{"formula": "MoIrPd", "sg": "P2/m", "xc": "r²SCAN", "formation energy [eV/atom]": -0.21}
{"formula": "rhombohedral Cs2LiScBr6", "sg": "R-3m", "xc": "r2SCAN+rVV10", "formation energy [eV/atom]": -2.03}
{"formula": "hexagonal SrAlSi", "sg": "P-6m2", "xc": "r²SCAN", "formation energy [eV/atom]": -0.47}
{"formula": "tetragonal CdTh(AsO4)2", "sg": "I-4m2", "xc": "r2SCAN+rVV10", "formation energy [eV/atom]": -2.17}